## SnGeSeTe in Pm, No. 6, biaxial ε∥ = +1.5%, (001) plane
r2SCAN+rVV10 results
longest center-to-vertex distance in the Ge coordination polyhedron: 2.776 Å
strain perpendicular to the (001) plane: -0.666 %